Ru at the bcc Mo Σ9 (221)[1-10] symmetric tilt GB, one solute atom per 0.89 nm² | RPBE (remark: the same calculation in r2SCAN missed its lab check) | segregation energy from a substitutional site in bulk Mo (negative if bound) (most stable site) -1.31 eV